First-principles data

La2Ir2Si in C2/c, No. 15
functional: DFT (LDA)
magnetic moment: 0.00 μB/atom